First-principles data

| Formula | Symmetry | Theory | Remark | Result |
|---|---|---|---|---|
| rhombohedral La8Ge3SbTe4 | R-3m, rhombohedral | r2SCAN+rVV10 | - | Fermi-level density of states g(EF) in the presence of SOC 0.20 per eV per atom |
| Ho5CoSb2 | Pnma | r2SCAN+rVV10 | - | non-4f contribution to the total magnetic moment 0.20 μB per formula unit; μ₀M (excl. 4f moments) 0.012 T; Fermi-level spin polarization in percent (4f moments excluded) 32 |
| tetragonal intermetallic Mg5Pt4Au | P4/mmm, tetragonal | DFT (r2SCAN) | - | G 57.3 GPa; Young modulus 149 GPa; Poisson ratio (ν) 0.30; crystallographic density Dx 11.5 g cm⁻³; inverse volume compressibility 125 GPa; universal anisotropy index A^U 0.94 |
| trigonal K3ZnMn2F9 (potassium zinc manganese fluoride) | P-3m1, trigonal | hybrid DFT (HSE06) | - | size of the largest magnetic moment inside any manganese atomic sphere 4.24 μ_B |
| monoclinic Li4RuSbO6 | C2, monoclinic | DFT (r2SCAN) | - | maximum spin moment within an atomic sphere 0.62 μ_B |
| monoclinic K2PbHgF8 (potassium lead mercury fluoride) | P2/m, monoclinic | DFT (r2SCAN) | - | dNN(Hg–F) 2.00 Å; dNN(Pb–F) 2.07 Å; dNN(K–F) 2.62 Å |
| cubic intermetallic TaMnRhGa | F-43m, cubic | DFT (r2SCAN) | - | energy above the convex hull 89 meV/atom; E_coh 5.26 eV per atom; crystallographic density Dx 12.22 g cm⁻³; E_form (SOC) -0.397 eV per atom |
| SrSnV2O8 | C2/c | DFT (r2SCAN) | - | energy above the convex hull 0.0 meV/atom; E_coh 5.69 eV per atom; crystallographic density Dx 4.07 g cm⁻³; E_form (SOC) -2.592 eV per atom |
| orthorhombic TlCdCrF6 (thallium cadmium chromium fluoride) | Imma, orthorhombic | r2SCAN+U | - | 6s orbital population per Tl atom (occupied states) 1.9; normalized first moment of the occupied Tl 6s projected density of states about the VBM -2.41 eV; 6p orbital population per Tl atom (occupied states) 0.3; normalized first moment of the occupied Tl 6p projected density of states about the VBM -3.56 eV; 4d orbital population per Cd atom (occupied states) 10; normalized first moment of the occupied Cd 4d projected density of states about the VBM -6.59 eV |
| triclinic C14H14F6N2O6S2 | P-1, triclinic | r2SCAN+rVV10 | - | electron DOS mass mde 14 m0; 300 K effective density of conduction-band states NC 1.3e+21 cm^-3; energy difference between the first and second conduction bands 1.42 eV; effective mass of holes 10 m0; mdh* 9.5 m0; effective density of states in the valence band at room temperature 7.3e+20 cm^-3 |
| hexagonal intermetallic Ta6NiSn2 | P-62m, hexagonal | DFT (r2SCAN) | - | ε2 at 3 eV excluding the intraband (Drude) term 15; ε2 at 5 eV excluding the intraband (Drude) term 12 |
| monoclinic intermetallic La8Ag2Sn | C2/m, monoclinic | DFT (r2SCAN) | metallic, and in good metals electrons carry most of the heat | Pugh's ratio B/G 2.53; compressional wave velocity 2.91 km s⁻¹; transverse acoustic velocity 1.48 km s⁻¹; average sound velocity 1.66 km s⁻¹; Debye temperature 155 K; minimum lattice thermal conductivity κ_min 0.32 W/m-K |